DFT results

Ir2Zn2B (space group P4/mbm, No. 127) was studied in HSE06 hybrid DFT, where its near-Fermi-level density of states (DOS, window half-width ≈ 0.2 eV) equals 0.310 states/eV per atom.